Simulation summary

| Compound | System | Functional | Remark | Result |
|---|---|---|---|---|
| loss of one H atom from adsorbed HN(CH3)2 to the Mo(111) surface, leaving N(CH3)2* and H* | - | RPBE//rev-vdW-DF2 | - | activation barrier from the adsorbed reactant 0.82 eV; energy of the transition state relative to the gas-phase reactant 0.21 eV |
| bare RuAl(110) surface | surface Ru atom (bonded to 6 Al and 4 Ru, and to S of the adsorbate; 0.1 Å above the adsorbate-free surface's top heavy atom) beside reacted EtSH (split into C2H5S (on Ru) and H (on Ru)), adsorption density 1.00 nm⁻² | r²SCAN+rVV10 | other products may be lower | shortest bond length Ru-Al 2.57 Å; longest bond length Ru-Al 2.71 Å; shortest bond length Ru-Ru 2.96 Å; longest bond length Ru-Ru 3.09 Å; bond length Ru-S (to the adsorbate) 2.29 Å |
| SiO2(101) (α-cristobalite, single SiOH: 4.9 nm⁻²) | surface O atom (bonded to H and Si, and to Hf of the adsorbate; 0.1 Å below the adsorbate-free surface's top heavy atom) beside the adsorbed product of the step La-O-H* + HfCl4 → La-O-HfCl3* + HCl (earlier: LaCp3 binds at O-H and loses Cp as CpH, then H2O replaces the grafted group's Cp with OH, releasing CpH (twice)), adsorption density 0.61 nm⁻² | r²SCAN ΔSCF on r²SCAN+rVV10 geometries | its lab check passed, but had no case like this; the product may have lower forms | core-level O 1s binding energy (from the vacuum level of the adsorbate-free surface, calibrated to one measured line) 539.43 eV; core-level O 1s binding-energy shift (relative to the substrate's own line) 1.46 eV; initial-state part of the O 1s shift (relative to the substrate's own line) 1.32 eV; final-state (screening) part of the O 1s shift (relative to the substrate's own line) 0.14 eV |
| breakup of adsorbed SiOC(CF3)(CHC(CF3)(O)) into surface-bound hfac and one Si adatom on the iridium (211) surface | hfac: hexafluoroacetylacetonate | rev-vdW-DF2 | this method missed its lab check | activation barrier from the adsorbed reactant 1.22 eV |